When Np2Al2O5 in P4/mmm, tetragonal is calculated with r2SCAN+U, the average volume per atom is 11.5 Å³/atom.
We ran r2SCAN+U on ZnFe3O13P3 in P2_1/m, monoclinic and found that its average volume per atom is 11.6 Å³/atom.
We ran r2SCAN+rVV10 on RbZnPS4 in P21/m and found that its average volume per atom is 25.1 Å³/atom.
When ZnMo4Nb5 in P4/mmm, tetragonal is calculated with DFT (r2SCAN), the average volume per atom is 16.6 Å³/atom.
When Ba6SnGe2 in Immm is calculated with DFT (r2SCAN), the average volume per atom is 42.2 Å³/atom.
When Cu3Zr3C in Fd-3m, cubic is calculated with DFT (r2SCAN), the average volume per atom is 15.2 Å³/atom.
When Al2Cu5Te7 in C2, monoclinic is calculated with r2SCAN+rVV10, the average volume per atom is 26.0 Å³/atom.
When YNbNi2Sn2 in Pmn21 is calculated with DFT (r2SCAN), the average volume per atom is 19.4 Å³/atom.